Simulation summary

LDA predicts that a neutral selenium-site vacancy in tetragonal ThSbSe in P4/nmm, no. 129 (24-site supercell, all Δμ = 0 relative to the elemental phases) (remark: doubtful: it includes the strain energy of another functional's geometry) has a defect formation energy of 4.5 eV.

r²SCAN predicts that the (1 1 0) surface of orthorhombic TiIrSi2 in Pmc21, no. 26 (8.9 Å thin film) (remark: doubtful: it includes the strain energy of another functional's geometry) has a surface energy of 1.0 J/m2.

GGA-PBE predicts that tetragonal Ca2Pb3Sn3 in P-4m2, no. 115 has a lattice constant a of 4.878 Å, a lattice constant c of 9.746 Å, a density of 7.575 g/cm³, a mean distance to the nearest neighbour of 3.433 Å and a mean distance from Sn to its 12 nearest neighbours of 3.444 Å.

PBEsol+D3 gives a neutral lithium-site vacancy (next to 1 Br and 5 Cl) in monoclinic ordered LiCl0.75Br0.25 in C2/m, no. 12 (+3% biaxial strain in the (001) plane (cubic {311}), 32-atom supercell) (remark: doubtful: the moment doesn't fit the electron count, so bands are partly filled on this k-mesh) a net spin moment of the cell of 0.551 μB and a largest spin moment on one atom of 0.155 μB.

r²SCAN predicts that substitutional nitrogen on the oxygen site in wurtzite magnesium monoxide (6.25% N-doped) has a net spin moment of the cell of 1 μB and a largest spin moment on one atom of 0.616 μB.

GGA-PBEsol predicts that a neutral H interstitial in Si2CO6 in C2 (36-atom cell) has a largest shift of a host atom of 0.873 Å.

r²SCAN gives the (11-20) surface of trigonal ordered In0.5Al0.5N in P3m1, no. 156 (6.7 Å thin film) an electron affinity of 4.2 eV.

LDA gives monoclinic ordered Ge0.75Si0.25 in C2/m, no. 12 (remark: doubtful: it includes the strain energy of another functional's geometry) an energy of formation of 0.0 eV/atom.

TPSS gives a 2D sheet of monoclinic AuTlI4 in P21/c, no. 14 (2L) an electron affinity of 5.5 eV.

r2SCAN+rVV10 predicts that a 2D sheet of hexagonal graphite (carbon) (1L nanosheet) has a cleavage energy of 0.4 J/m2.

GGA-PBE predicts that the (11-20) surface of CaMgS2 in R-3m (7.7 Å film) has an ionization energy of 4.8 eV.

r2SCAN+rVV10 predicts that NbReSi in P-62m has a density of states within about 0.4 eV of the Fermi level of 0.544 states/eV per atom.

LDA predicts that a 2D sheet of thallium monofluoride-I (2L) has a calculated smallest direct gap of 3.136 eV.

PET-OMAD-S (machine-learned potential) gives the (1 1 0) surface of half-Heusler yttrium platinum antimonide (6.9 Å thin film) a surface energy of 1.3 J/m2.

GGA-PBE predicts that w-boron nitride has a calculated widest gap near the Fermi level of 5.228 eV and a calculated gap between filled and empty levels of 5.228 eV. Experimentally, BN (phase not stated) has a band gap of 6.4 eV (300 K, indirect).

GGA-PBE predicts that a neutral Ba vacancy in Ba2NaOsO6 in Fm-3m (30-atom cell) has a mean outward shift of the defect site's first shell of neighbours of 0.073 Å and a largest shift of a host atom of 0.133 Å.

GGA-PBE gives orthorhombic ZrPtSi in Pnma, no. 62 a calculated band gap of 0.0 eV.

optB86b-vdW gives PbSiAs2 in R3m (remark: doubtful: it includes the strain energy of another functional's geometry) an energy of formation of 0.1 eV/atom.

GGA-PBEsol predicts that trigonal TaSiC2 in P3m1, no. 156 has a density of states within about 0.4 eV of the Fermi level of 0.406 states/eV per atom.

PBEsol+D3 predicts that the (110) surface of zinc-blende AlP in F-43m (9.7 Å film) has an ionization energy of 5.6 eV.

GGA-PBE predicts that substitutional tungsten on the titanium site (site 2 of 2) in monoclinic ordered Hf0.5Ti0.5N in P2/m, no. 10 (substituted fraction x = 1/6) has a lattice constant a of 4.413 Å, a lattice constant b of 4.417 Å, a lattice constant c of 6.990 Å, a mean distance from the doped site to its 6 nearest neighbours of 2.241 Å and a change in volume per atom of 0.227 %.

r²SCAN gives a thin (11-20)-oriented layer of zirconium (roughly 8 Å in thickness, outermost Zr sites occupied by Hf) a work function of 3.2 eV.

LDA predicts that substitutional fluorine on the oxygen site (site 3 of 3) in monoclinic HfSn3O8 in C2/m, no. 12 (substituted fraction x = 1/16) has a substitution energy of 0.8 eV.

GGA-PBE predicts that the (100) surface of PdSn in Pnma (9.3 Å film) has a density of states within about 0.2 eV of the Fermi level of 0.419 states/eV per atom.

PBE+D3(BJ) gives a sheet of In3GaSe4 in Cm (2 layers) a mean distance to the nearest neighbour of 2.588 Å, a height between the outermost atoms of 13.62 Å and a mean spacing of the layers of 8.257 Å.

r2SCAN+rVV10 gives N substituting for S (site 2 of 2) in Ge4S2SeTe in Pm (25% N) a lattice constant a of 4.760 Å, a lattice constant b of 3.678 Å, a lattice constant c of 10.41 Å, a mean distance from the doped site to its 3 nearest neighbours of 1.919 Å and a change in volume per atom of -4.113 %.

PET-OMat-S (machine-learned potential) gives hexagonal Sn2CGe in P63mc, no. 186 an energy of formation of 0.6 eV/atom.

SevenNet-0 (machine-learned potential) gives PdNiB in Pmn21 a bulk modulus of 202 GPa.

MACE-MPA-0 (machine-learned potential) gives the (11-20) surface of trigonal NiCoPd in P3m1, no. 156 (5.3 Å thin film) a surface energy of 1.8 J/m2.

GGA-PBE gives HfZrVTiO8 in Pm (remark: doubtful: it includes the strain energy of another functional's geometry) an energy of formation of -3.0 eV/atom.

rev-vdW-DF2 predicts that substitutional oxygen on the fluorine site (1-fold site) in tetragonal stannic fluoride in I4/mmm, no. 139 (doped with 25% oxygen and biaxially strained by +0.8% in the (001) plane) (remark: doubtful: differences from other cells or methods may come from unequal k-meshes, smearings or other settings) has a largest spin moment on one atom of 0.755 μB.

GGA-PBE gives the (001) surface of Ag2CuAl2 in C2/m (13.9 Å film) a surface energy of 0.9 J/m2.